DFT results

Within HSE06 defect energies with mass action, WSe₂ grown in a hydrogen ambient (10^−3.5 bar, 1000 °C, anion share 0.3) with Nb at a doping level of 10^19 cm⁻³ and given a post-growth anneal at 425 °C (remark: an upper limit) is found to have a log10 of the compensating charge density in cm⁻³ of 12. WS₂ with 10^17.1 tantalum dopant atoms per cubic centimetre, synthesized at 600 °C with the anion share set to 0.3 was studied in our DFT code (r2SCAN) (remark: an upper limit), where its log10 of the compensating charge density in cm⁻³ equals 12. Cu2O, doped with 10^15 cm⁻³ N, grown at 780 °C with anion share 0.5 was studied in VASP (PBEsol with hybrid band edges), where its log10 of the compensating charge density in cm⁻³ equals 18.71. Within HSE (25% exact exchange in Si, 33% in Ge) defect energies with mass action, Ge, doped with 10^20 cm⁻³ Ga, grown at 900 °C (remark: an upper limit) is found to have a log10 of the compensating charge density in cm⁻³ of 12.